Crystal & Space group & Method & Result \\
\hline
Ba$_{2}$ScTiS$_{6}$ & R$\bar{3}$m & r²SCAN & ρ × λ (worst axis) 65.4 ×10⁻¹⁶ Ω m² \\
Sc$_{3}$NiPt$_{2}$ & P4/mmm & r²SCAN & ρ × λ (worst axis) 8.36 ×10⁻¹⁶ Ω m² \\
Mn$_{2}$Au$_{6}$Ga & P4$_{2}$/mnm & r²SCAN & ρ × λ (worst axis) 15.7 ×10⁻¹⁶ Ω m²; current spin polarization 42 % \\
CaZn$_{2}$Al$_{3}$ & P6/mmm & r²SCAN & ρ × λ (worst axis) 10.5 ×10⁻¹⁶ Ω m² \\
Mn$_{2}$Ni$_{9}$In & P4/mmm & r²SCAN & ρ × λ (worst axis) 13.8 ×10⁻¹⁶ Ω m²; current spin polarization 60 % \\
Ni$_{6}$SbSe$_{2}$ & I4mm & r²SCAN & ρ × λ (worst axis) 42.1 ×10⁻¹⁶ Ω m²; current spin polarization 31 % \\
YPd$_{4}$Sn & C2/m & r²SCAN & ρ × λ (worst axis) 21.6 ×10⁻¹⁶ Ω m² \\
Co$_{3}$Ni$_{3}$Rh$_{2}$ & Pmmn & r²SCAN & ρ × λ (worst axis) 14.9 ×10⁻¹⁶ Ω m²; current spin polarization 62 % \\
Ca$_{3}$In$_{12}$Ga & P4/mmm & r²SCAN & ρ × λ (worst axis) 24.5 ×10⁻¹⁶ Ω m² \\
LaMg$_{9}$Al$_{3}$ & C2/m & r²SCAN & ρ × λ (worst axis) 26.6 ×10⁻¹⁶ Ω m² \\
Ag4SeF & P21/m & r²SCAN & ρ × λ (worst axis) 77.3 ×10⁻¹⁶ Ω m² \\
Sc$_{2}$AuGa & P4/mmm & r²SCAN & ρ × λ (worst axis) 15.6 ×10⁻¹⁶ Ω m² \\
BaSr$_{2}$Ga$_{2}$Si$_{2}$ & Immm & r²SCAN & ρ × λ (worst axis) 302 ×10⁻¹⁶ Ω m² \\
LaMnSe3 & Pnma & r²SCAN & ρ × λ (worst axis) 104 ×10⁻¹⁶ Ω m²; current spin polarization 100 % \\
Sc5ZrSn3 & P63/mcm & r²SCAN & ρ × λ (worst axis) 45.7 ×10⁻¹⁶ Ω m²; current spin polarization 4 % \\
La$_{2}$NiPdGe$_{2}$ & P$\bar{6}$m2 & r²SCAN & ρ × λ (worst axis) 32.8 ×10⁻¹⁶ Ω m² \\
LaAg$_{2}$Ga$_{2}$ & I4/mmm & r²SCAN & ρ × λ (worst axis) 15.0 ×10⁻¹⁶ Ω m² \\
YIr$_{6}$Ge$_{4}$ & P$\bar{6}$m2 & r²SCAN & ρ × λ (worst axis) 33.0 ×10⁻¹⁶ Ω m² \\
PdPt$_{2}$Sn$_{6}$ & P$\bar{3}$m1 & r²SCAN & ρ × λ (worst axis) 19.3 ×10⁻¹⁶ Ω m² \\
YRhAu$_{2}$ & I4/mmm & r²SCAN & ρ × λ (worst axis) 26.8 ×10⁻¹⁶ Ω m² \\
HfNbIr$_{6}$ & P4/mmm & r²SCAN & ρ × λ (worst axis) 11.2 ×10⁻¹⁶ Ω m² \\
YCo2GeP & I4mm & r²SCAN & ρ × λ (worst axis) 16.6 ×10⁻¹⁶ Ω m²; current spin polarization 21 % \\
MgAuGa$_{2}$ & Cmcm & r²SCAN & ρ × λ (worst axis) 18.9 ×10⁻¹⁶ Ω m² \\
W6Mo & R-3 & r²SCAN & ρ × λ (worst axis) 9.34 ×10⁻¹⁶ Ω m² \\